DFT results

With harmonic transition-state theory on RPBE//rev-vdW-DF2, we obtain for the loss of H from cyclo[CH2CHCHCHCHCH](a) to yield C6H6(a) + H(a) on Mo(110) a log10 of the forward rate constant in s⁻¹ at 200 °C of 12.8, a log10 of the forward rate constant in s⁻¹ at 300 °C of 12.9, a log10 of the forward rate constant in s⁻¹ at 400 °C of 12.9 and a 300 °C reverse rate constant per site at unit coverages, log10(k/s⁻¹) of 4.4.

Calculations on the reaction Ru(chd)(CO)3* → Ru(cyclo[CH2CHCHCHCHCH])(CO)3* + H* on Ru(0001) precovered with 7.5 O per nm² (1.59 nm² cell, chd: 1,3-cyclohexadiene) with harmonic transition-state theory on optB88-vdW//rev-vdW-DF2 (remark: the same calculation in rev-vdW-DF2 missed its lab check on clean surfaces' barriers; may be too fast, as any rise to the separated fragments isn't counted) yield a log10 of the forward rate constant in s⁻¹ at 200 °C of 3.3, a log10 of the forward rate constant in s⁻¹ at 300 °C of 5.3, a log10 of the forward rate constant in s⁻¹ at 400 °C of 6.7 and a log10 of the reactive sticking probability at 300 °C, assuming no blocking by the layer of 0.0.